Within PBEsol, SmCuO2 (R-3m) is found to have an a of 3.638 angstrom, a cell parameter along the c axis of 16.81 angstrom, a density of 6.355 g cm⁻³ and a mean nearest-neighbour distance of 1.925 angstrom. In experiments on it, a = 3.663, c = 17.078 Å (delafossite).